Calculated properties

At the PET-OMat-S+D3(BJ) (machine-learned potential) level, NaLi5P2 (P3m1) shows an enthalpy of formation of -0.7 eV atom⁻¹.
At the vdW-DF-cx level, CaNi2Si (P6_3/mmc) (remark: doubtful: it includes the strain energy of another functional's geometry) shows an enthalpy of formation of -0.5 eV atom⁻¹.
According to SCAN, cubic perovskite CsZnF3 has an enthalpy of formation of -2.8 eV atom⁻¹.
At the GGA-PBE level, beta-Ge3N4 (P6_3/m) (initialized in the P63/m phase) (remark: doubtful) shows an enthalpy of formation of 0.0 eV atom⁻¹. As measured, Ge3N4 (phase not stated) has a formation enthalpy of -65.3 kJ/mol, or -0.0967 eV/atom (298 K).
At the r²SCAN level, Ta3Ga (Cmmm) shows an enthalpy of formation of -0.1 eV atom⁻¹.
According to GGA-PBEsol, NbZr2CN2 (I4mm) (remark: doubtful: it includes the strain energy of another functional's geometry) has an enthalpy of formation of -1.4 eV atom⁻¹.
According to LDA, HfSiO4 (I4_1md) has an enthalpy of formation of -3.4 eV atom⁻¹. When HfSiO4 (hafnon (zircon structure), I41/amd) is measured, the formation enthalpy is -2050.6 kJ/mol (298 K, drop solution calorimetry).
At the RPBE level, Ba2ZrTaO6 (P4/mmm) (remark: doubtful: it includes the strain energy of another functional's geometry) shows an enthalpy of formation of -2.9 eV atom⁻¹.
According to GGA-PBEsol, SnW2SiO8 (Imm2) has an enthalpy of formation of -1.9 eV atom⁻¹.
According to LDA, GeBi2Sb2Te7 (P3m1) (remark: doubtful: it includes the strain energy of another functional's geometry) has an enthalpy of formation of -0.1 eV atom⁻¹.
According to GGA-PBEsol, CuInSiO4 (I212121) has an enthalpy of formation of -1.7 eV atom⁻¹.
At the PET-OMat-S (machine-learned potential) level, CuAu-ordered In0.5Ga0.5Sb shows an enthalpy of formation of -0.1 eV atom⁻¹.